Calculated properties

(11-20) BaRh2In surface (R-3m), 6.9 Å film
functional: PBEsol
calculated VBM–CBM gap: 0.00 eV